First-principles data

At the r2SCAN+SOC level, Ge4Ir8Li3Zn (I4/mmm) shows an energy of formation of -0.22 eV/atom.
According to PET-OMat-S (machine-learned potential), RbNa2TcO4 (I-4) has a lowest optical phonon at the zone centre (negative if imaginary) of 95.36 cm⁻¹.
At the DFT (LDA) level, LiO (Cmce) (remark: doubtful: it relaxed to a cell whose proportions differ from the given one's by over 8%) shows a mean electron mass of 1.64 m_e.
According to PBEsol+DMFT, AgCo2Cu (P4mm) has a calculated band gap of 0.00 eV.
At the r2SCAN+rVV10 level, Al2Te5 (Cmc21) (keeping the In2Te5 lattice) shows a mean distance to the nearest neighbour of 2.675 Å and a mean distance from the Al site to its 4 nearest neighbours of 2.676 Å.
According to DFT-PBEsol, GeS2Sr (P4/mmm) has a calculated smallest direct gap of 0.593 eV.
According to r2SCAN+D3(BJ), STe5Ti3 (P3m1) ((0001) biaxial strain, ε = +1%) has a strain normal to the (0001) plane of -0.734 %.
According to BEEF-vdW, Fe5SiSn2 (Cmmm) (remark: not the ground state; doubtful: it includes the strain energy of another functional's geometry) has an energy of formation of 0.16 eV/atom.
At the LAK level, Pb2S3Zn (Immm) shows a calculated band gap of 0.70 eV.
According to DFT-PBEsol, CdHg2MgS4 (P4mm) has an energy of formation of -0.50 eV/atom.
According to DFT-PBEsol, C4HfSiTa2 (P3m1) has an elastic constant C33 of 173.8 GPa, an elastic constant C44 of 79.08 GPa, a Poisson's ratio (Hill average) of 0.369, a longitudinal speed of sound in a polycrystal of 5.123 km/s, a transverse speed of sound in a polycrystal of 2.336 km/s and an elastic Debye temperature of 330.9 K.
According to DFT-r2SCAN, Al2IrMg4Pt (P-6m2) ((0001) biaxial strain, ε = -1%) has a lattice constant a of 4.279 Å, a lattice constant c of 8.730 Å, a density of 6.459 g/cm³, a mean distance to the nearest neighbour of 2.658 Å, a shortest distance from Pt to its first shell of neighbours of 2.471 Å and a longest distance from Pt to its first shell of neighbours of 2.471 Å.
At the DFT-HSE06 level, S (P3221) shows a calculated band gap of 3.04 eV. In experiments on S (native sulfur, Fddd), the band gap is 2.6 eV (approximate).
According to DFT-HSE06, CuRuSr2Zn6 (C2/m) has a volume of 21.3 Å³/atom.
At the DFT-HSE06 level, BaOSe2Si (P212121) shows a bulk modulus of 20 GPa.
At the GLLB-SC level, BH5Hg (C2/c) shows a hole mass (harmonic mean over directions) of 1.403 m_e.
At the DFT-PBEsol level, wurtzite AlSb (P63mc) shows a longitudinal speed of sound in a polycrystal of 4.652 km/s, a transverse speed of sound in a polycrystal of 2.579 km/s and an elastic Debye temperature of 277.4 K. As measured, AlSb (F-43m) has a longitudinal speed of sound of 4.91 km/s, a transverse speed of sound of 2.84 km/s and a Debye temperature of 292 K (referred to 0 K).
At the MACE-MPA-0 (machine-learned potential) level, Fe3Mn2Ni5 (P3m1) shows a volume of 11.1 Å³/atom.
At the DFT-PBEsol level, AlRhRuTi (F-43m) shows a volume of 13.6 Å³/atom.
According to DFT-r2SCAN, AlPtSr2 (R3m) ((0001) biaxial strain, ε = +2.4%) has a lattice constant a of 4.439 Å, a lattice constant c of 24.58 Å, a density of 4.718 g/cm³, a mean distance to the nearest neighbour of 2.934 Å, a shortest distance from Al to its first shell of neighbours of 2.563 Å and a longest distance from Al to its first shell of neighbours of 2.563 Å.
At the DFT-HSE06 level, Al6BN8Sc (P3m1) shows a volume of 10.3 Å³/atom.
At the DFT-PBEsol level, C2H5N11O2 (P-1) (P = 4.5 GPa) shows a calculated band gap of 1.67 eV.
At the sX-LDA level, LiNaS4Sc2 (P3m1) shows a calculated band gap of 2.20 eV.
At the rev-vdW-DF2 level, Cl (Cmce) (at 3 GPa) shows a calculated smallest direct gap of 1.993 eV.